First-principles data

r2SCAN+rVV10 with HSE06 band edges run on ZrPtGe(001) [Pnma]/MoSe₂(0001) [P6₃/mmc] (remark: this method failed a lab check: a barrier's change between two metals on one substrate) finished: electron barrier = 0.43 eV, hole barrier = 0.97 eV
r2SCAN with HSE06 band edges run on crystalline HfAlC₂ gate on HfO₂, with 2 interfacial O atoms per nm² (remark: a learned potential made the glass; doubtful) finished: hole barrier = 4.454 eV
r2SCAN+rVV10 run on Sb(0001) [R3̄m] on top of AuI(001) [P4₂/ncm] (remark: this method failed a lab check: work of separation) finished: work of separation = 0.22 J/m²
r2SCAN+rVV10 run on Ge(110) [Fd3̄m] on top of Si₃N₄(101̄0) [P6₃/m] finished: work of separation = 2.31 J/m², shortest distance across = 1.91 Å, interface dipole = -0.87 eV
r2SCAN+rVV10 run on Sr(101̄1) [P6₃/mmc] on top of SiB₃(010) [Imma] finished: shortest distance across = 2.70 Å, interface dipole = -2.73 eV
r2SCAN+rVV10 run on Cu₆Sn₅(100) [C2/c] on top of Ca₂Si(001) [Pnma] finished: shortest distance across = 2.31 Å, interface dipole = 1.89 eV
r2SCAN+rVV10 with HSE06 band edges run on Cmcm TiSi2(001) on P63/mmc CuAlO2(10-10) (remark: this method failed a lab check: a barrier's change between two metals on one substrate) finished: electron barrier = 0.98 eV, hole barrier = 2.52 eV
r2SCAN with hybrid band edges run on B₀.₆Si₀.₄O₁.₂₄N₀.₃₁/4H-SiC stack (remark: a learned potential made the glass) finished: hole barrier = 1.829 eV